Calculated properties

zinc-blende gallium monophosphide [F-43m, No. 216], hafnium atom occupying a gallium lattice site by HSE06 hybrid DFT -> shortest Hf–P bond length, q = +1 2.47 Å, distance of the Hf atom from the lattice site, charge +1 0.12 Å, shortest Hf–P bond length, q = -1 2.45 Å, distance of the Hf atom from the lattice site, charge -1 0.05 Å